With r²SCAN+U shifted to the HSE06 gap, we obtain for Mn3Cr2Sn(PO4)6 [P1] a refractive index at 589 nm (at 21° from a) of 1.39, a refractive index at 589 nm (at 54° from c) of 1.47 and a refractive index at 589 nm (at 37° from c) of 2.13.
Calculations on GaVF4 [C2/c] with r²SCAN+U yield a shear modulus of 25.9 GPa, a Young's modulus of 62.9 GPa, a Poisson ratio of 0.21, a density of 3.94 g/cm³, a hydrostatic bulk modulus of 36.4 GPa and a universal anisotropy index of 0.90.
With r²SCAN+rVV10, we obtain for NH₄BAsO₄F [Cc] an elastic constant (C11) of 71.7 GPa, an elastic constant (C12) of 41.1 GPa, an elastic constant (C13) of 21.7 GPa, an elastic constant (C22) of 107 GPa, an elastic constant (C23) of 19.7 GPa and an elastic constant (C33) of 53.5 GPa.
With r²SCAN+rVV10, we obtain for C₁₅H₁₁Br₂N₃Zn [C2/c] a volume of 11 Å³ per atom.
With r²SCAN, we obtain for Zr₃Ti₂Rh₃ [Immm] a plasma frequency of 3.91 eV, a rms Fermi velocity of 3.67 ×10⁵ m/s, a resistivity times mean free path of 12.7 ×10⁻¹⁶ Ω m², a lowest plasma frequency of 2.53 eV, a highest plasma frequency of 4.87 eV and a resistivity times mean free path along best axis of 8.29 ×10⁻¹⁶ Ω m².
Calculations on TaNiSe₃ [P2₁/m] with r²SCAN+rVV10 yield a states at Fermi level with spin-orbit coupling of 0.41 per eV per atom.
With r²SCAN, we obtain for La₃Ru₃Zn [P2₁/m] a states at the Fermi level of 0.60 per eV per atom.
With r²SCAN+rVV10, we obtain for NaHg2Br [Cmcm] a nearest neighbours (Na–Br) of 2.93 Å and a nearest neighbours (Hg–Hg) of 2.97 Å.
Calculations on Zr₄N₃S [P6₃/mmc] with r²SCAN yield a field gradient Vzz (S) of 4.42 ×10²¹ V/m², a field gradient's asymmetry (S) of 0.00, a quadrupole coupling size (S) of 7.41 MHz and a highest NQR line (S) of 3.71 MHz.
Calculations on K₃DyV₂O₈ [P3̄m1] with r²SCAN yield a mean Bader charge (K) of 0.87 e, a mean Bader charge (Dy) of 2.24 e, a mean Bader charge (V) of 2.24 e and a mean Bader charge (O) of -1.17 e.
Calculations on wurtzite ZnS [P6₃mc] with GW (G0W0 from r²SCAN) yield a theoretical band gap of 3.8 eV. Experimentally, ZnS (P63mc) has a band gap of 3.91 eV (2H, 2 K, gap at Gamma).
Calculations on MgHf2Ni9 [P4/mmm] with r²SCAN yield a net spin moment (with spin-orbit coupling) of 1.30 μB per formula unit.
Calculations on Mg₃BiSb [P1̄] with r²SCAN+rVV10 yield an energy above hull of 20 meV/atom, a cohesive energy of 2.54 eV/atom, a density of 4.44 g/cm³ and a formation energy with spin-orbit coupling of -0.368 eV/atom.
Calculations on RbCm2F8 [C2/m] with r²SCAN yield a site moments (Cm) of 6.04 μB.
With r²SCAN, we obtain for BaPdZnIn [R3m] an interband ε2 (3 eV) of 4.2 and an interband ε2 (5 eV) of 4.8.
With r²SCAN+rVV10, we obtain for RbMgScBr6 [P-31c] a mean Bader basin volume (Rb) of 29.4 Å³, a mean Bader basin volume (Mg) of 5.9 Å³, a mean Bader basin volume (Sc) of 10.3 Å³ and a mean Bader basin volume (Br) of 40.2 Å³.
Calculations on Eu₅Mn₂O₁₂ [C2/m] with HSE yield a theoretical gap of one spin of 4.22 eV.
Calculations on CaGa₄ [C2/m] with r²SCAN yield a field gradient Vzz (Ca) of 0.73 ×10²¹ V/m², a field gradient's asymmetry (Ca) of 0.23, a quadrupole coupling size (Ca) of 0.720 MHz and a highest NQR line (Ca) of 0.154 MHz.
Calculations on Mg(VO)₄(PO₄)₄ [P1] with HSE yield a sizes of the largest moments within atomic spheres (V) of 0.73 μB and a sizes of the largest moments within atomic spheres (O) of 0.10 μB.
With r²SCAN+rVV10, we obtain for BeTe [P-3m1] a formation energy of -0.4 eV per atom.
With HSE, we obtain for C₂₆H₂₄CuF₂N₄O₈ [P1̄] a theoretical least direct gap of 3.99 eV.
Calculations on K₄NiPd₃O₈ [C2/m] with r²SCAN+U yield a distance to the next valence band of its spin of 0.15 eV.
Calculations on Ti4InC2As [P-6m2] with r²SCAN yield a states at the Fermi level of 0.47 per eV per atom.
With r²SCAN, we obtain for Mg3Zn9Al2 [Immm] a formation energy of 0.0 eV per atom.
With r²SCAN + spin-orbit coupling, we obtain for Sn₃Te₂Cl₂ [C2/m] a r2SCAN gap with the coupling of 0.11 eV.
With r²SCAN, we obtain for MgCu2-type EuAl₂ a states at the Fermi level of 0.75 per eV per atom.
With HSE, we obtain for MgZn₆V₁₂O₂₄ [P1] a theoretical band gap of 1.6 eV.
With r²SCAN+rVV10 shifted to the HSE06 gap, we obtain for PuHI2 [R3m] an onset of direct absorption at 1 per μm of 2.97 eV, a theoretical onset above band gap of 0.15 eV, an onset of direct absorption at 10 per μm of 3.01 eV, a direct absorption at 589 nm of 0.00 per μm and an efficiency of an ideal solar cell 0.5 μm thick by direct absorption of 4.1 %.
With r²SCAN shifted to the HSE06 gap, we obtain for CuReO4 [I41cd] a theoretical onset above band gap of 0.05 eV, an onset of direct absorption at 10 per μm of 2.78 eV, a direct absorption at 589 nm of 0.00 per μm and an efficiency of an ideal solar cell 0.5 μm thick by direct absorption of 8.6 %.
Calculations on LaMgIr [P6̄2m] with r²SCAN yield a mean Bader charge (La) of 1.33 e, a mean Bader charge (Mg) of 1.42 e and a mean Bader charge (Ir) of -2.76 e.
With r²SCAN, we obtain for Ca₅Mg₂Al [Pbam] an absorption of a small sphere in water (400 to 700 nm) of 46 μm²/μm³ and an absorption of a small sphere in water (700 to 1350 nm) of 5.1 μm²/μm³.
Calculations on Sr₂SiSe₄ [P2₁/m] with r²SCAN+rVV10 yield an elastic constant (C11) of 66.2 GPa, an elastic constant (C12) of 20.1 GPa, an elastic constant (C13) of 27.3 GPa, an elastic constant (C22) of 60.7 GPa, an elastic constant (C23) of 18.0 GPa and an elastic constant (C33) of 68.7 GPa.